Computed values

La3Si3Zn (Cmcm), (001) facet by r2SCAN (remark: on (001), C next to La, H to La and Si) → barrier to splitting gaseous CH4 in r2SCAN 0.846 eV, barrier to splitting adsorbed CH4 in r2SCAN 1.03 eV, transition-state energy for splitting CH4 in r2SCAN 0.85 eV, energy of CH4's fragments side by side in r2SCAN 0.46 eV
AsCuGa2S2 (I-4m2), (100) facet by r2SCAN (remark: on (100), C next to Ga, H to S) → barrier to splitting gaseous CH4 in r2SCAN 1.301 eV, barrier to splitting adsorbed CH4 in r2SCAN 1.42 eV, transition-state energy for splitting CH4 in r2SCAN 1.30 eV
B4Ti3 (Immm), (001) facet by r2SCAN (remark: on (001), C next to Ti, H to B and Ti) → barrier to splitting gaseous CH4 in r2SCAN 0.697 eV, transition-state energy for splitting CH4 in r2SCAN 0.70 eV
PdTa (P4/nmm), (001) facet by r2SCAN (remark: on (001), next to Pd) → barrier to splitting gaseous CH4 in r2SCAN 1.356 eV, transition-state energy for splitting CH4 in r2SCAN 1.36 eV
CuSe2 (copper diselenide) (Pnnm), (101) facet by r2SCAN (remark: on (101), C next to Cu, H to Cu and Se) → barrier to splitting gaseous CH4 in r2SCAN 2.03 eV, barrier to splitting adsorbed CH4 in r2SCAN 2.10 eV, transition-state energy for splitting CH4 in r2SCAN 2.03 eV
RhY2 (I4/mcm), (211) facet by r2SCAN (remark: on (211), C next to Y, H to Rh and Y) → barrier to splitting gaseous CH4 in r2SCAN 0.696 eV, barrier to splitting adsorbed CH4 in r2SCAN 0.86 eV, transition-state energy for splitting CH4 in r2SCAN 0.70 eV, energy of CH4's fragments side by side in r2SCAN -0.57 eV
Ta5Ni (C2/m), (20-1) surface by r2SCAN (remark: on the Ta side of (20−1), next to Ta) → barrier to splitting gaseous CH4 in r2SCAN 0.423 eV, barrier to splitting adsorbed CH4 in r2SCAN 0.54 eV, transition-state energy for splitting CH4 in r2SCAN 0.42 eV, energy of CH4's fragments side by side in r2SCAN -1.51 eV
AsNaRu (P4/nmm), (100) facet by r2SCAN (remark: on (100), next to Ru) → barrier to splitting gaseous CH4 in r2SCAN 0.493 eV, barrier to splitting adsorbed CH4 in r2SCAN 0.58 eV, transition-state energy for splitting CH4 in r2SCAN 0.49 eV, energy of CH4's fragments side by side in r2SCAN 0.06 eV
AuInLa (P-62m), (0001) facet by r2SCAN (remark: on the La3Au side of (0001), next to La) → barrier to splitting gaseous CH4 in r2SCAN 0.53 eV, barrier to splitting adsorbed CH4 in r2SCAN 0.69 eV, transition-state energy for splitting CH4 in r2SCAN 0.53 eV, energy of CH4's fragments side by side in r2SCAN -0.59 eV
Ir3Mg2Ti (P-3m1), (10-12) facet by r2SCAN (remark: on (10−12), next to Ir) → barrier to splitting gaseous CH4 in r2SCAN 0.297 eV, transition-state energy for splitting CH4 in r2SCAN 0.30 eV
CoGa4Sm (Cmcm), (010) facet by r2SCAN (remark: on (010), C next to Sm, H to Ga and Sm) → barrier to splitting gaseous CH4 in r2SCAN 0.987 eV, barrier to splitting adsorbed CH4 in r2SCAN 1.21 eV, transition-state energy for splitting CH4 in r2SCAN 0.99 eV, energy of CH4's fragments side by side in r2SCAN 0.42 eV
In2S3 (indium sulfide) (R-3c), (01-12) facet by r2SCAN (remark: on (01−12), C next to In, H to In and S) → barrier to splitting gaseous CH4 in r2SCAN 1.53 eV, barrier to splitting adsorbed CH4 in r2SCAN 1.62 eV, transition-state energy for splitting CH4 in r2SCAN 1.53 eV
InTi5 (Cmmm), (010) facet by r2SCAN (remark: on the Ti side of (010), next to Ti) → barrier to splitting gaseous CH4 in r2SCAN 0.61 eV, energy of CH4's fragments side by side in r2SCAN -0.91 eV, transition-state energy for splitting CH4 in r2SCAN 0.61 eV
OTi8 (P-3m1), (0001) facet by r2SCAN (remark: on the Ti side of (0001), next to Ti) → barrier to splitting gaseous CH4 in r2SCAN 0.188 eV, transition-state energy for splitting CH4 in r2SCAN 0.19 eV, energy of CH4's fragments side by side in r2SCAN -1.94 eV
AsSb3Te6 (R3m), (11-20) facet by r2SCAN (remark: on (11−20), C next to Sb, H to Te) → barrier to splitting gaseous CH4 in r2SCAN 2.382 eV, barrier to splitting adsorbed CH4 in r2SCAN 2.47 eV, transition-state energy for splitting CH4 in r2SCAN 2.38 eV, energy of CH4's fragments side by side in r2SCAN 1.21 eV
NaFeTi3O8 (Cm), (010) surface by r2SCAN (remark: on (010), C next to Fe, H to Fe and O) → barrier to splitting gaseous CH4 in r2SCAN 1.25 eV, barrier to splitting adsorbed CH4 in r2SCAN 1.43 eV, transition-state energy for splitting CH4 in r2SCAN 1.25 eV
In3MgRhY (Pmma), (001) facet by r2SCAN (remark: on the Rh side of (001), C next to Y, H to Rh and Y) → barrier to splitting gaseous CH4 in r2SCAN 1.438 eV, transition-state energy for splitting CH4 in r2SCAN 1.44 eV
MAX-phase AlCHf2, (0001) facet by r2SCAN (remark: on the Hf side of (0001), next to Hf) → barrier to splitting gaseous CH4 in r2SCAN 0.249 eV, energy of CH4's fragments side by side in r2SCAN -2.56 eV, transition-state energy for splitting CH4 in r2SCAN 0.25 eV
AcMg3Zn2 (P6/mmm), (10-10) facet by r2SCAN (remark: on the AcMg side of (10−10), C next to Ac, H to Ac and Mg) → barrier to splitting gaseous CH4 in r2SCAN 1.084 eV, barrier to splitting adsorbed CH4 in r2SCAN 1.20 eV, transition-state energy for splitting CH4 in r2SCAN 1.08 eV
Hf2N3Y (C2/m), (10-1) facet by r2SCAN (remark: on (10−1), C next to Hf, H to Hf and N) → barrier to splitting gaseous CH4 in r2SCAN 0.929 eV, barrier to splitting adsorbed CH4 in r2SCAN 1.08 eV, transition-state energy for splitting CH4 in r2SCAN 0.93 eV